At the r2SCAN level, Mg2InSn3 (space group Cmmm) shows an elastic stiffness constant C11 of 70.5 GPa, an elastic stiffness constant C12 of 45.0 GPa, an elastic stiffness constant C13 of 42.2 GPa, an elastic stiffness constant C22 of 57.8 GPa, an elastic stiffness constant C23 of 34.8 GPa and an elastic stiffness constant C33 of 74.1 GPa.
According to r2SCAN, Ca3AuSn2 (space group P4/mmm) has a bulk modulus K of 47 GPa.